Th4Pt3Au (space group Imm2, No. 44); r²SCAN; mean Th Bader volume: 22.5 Å3; mean Pt Bader volume: 27.7 Å3; mean Au Bader volume: 28.1 Å3